First-principles data

Q: What does HSE06 give for the point defect Ga_{Si} in 3C-SiC (3C polytype, charge 0, spin 1/2, about C3v symmetry, nucleus: Si with 4 C at 1.88 to 1.89 Å, 3.47 Å from the atom with the most spin, mean of 3 alike) (remark: the isotropic part lacks core polarization)?
A: The ²⁹Si HFC A_xx (principal value of smallest magnitude) is 6.12 MHz, the median-magnitude eigenvalue of A(²⁹Si) is 6.44 MHz and the largest-magnitude principal component of A(²⁹Si) is 6.71 MHz.